HgZn7S8 (space group P3m1) was studied in r²SCAN (remark: doubtful), where its κph ∥ c at 300 K equals 1.829 W m-1 K-1.